When a Zn atom (bonded to 4 O; 3.44 Å from the defect) at an O vacancy (charge +2; the missing O was bonded to 1 In, 2 Ga and 1 Zn; nearest metals In at 2.2 Å, Zn at 2.4 Å, Ga at 2.5 Å, Ga at 2.8 Å and In at 3.1 Å) in InGaZnO₄ quenched into the amorphous state at 3 K ps⁻¹ is calculated with HSE06 on r²SCAN geometries (remark: such values missed their lab check; a learned potential made the glass; the sign means little, as η is near 1), the nuclear quadrupole coupling constant C_Q of ⁶⁷Zn is 31.9 MHz.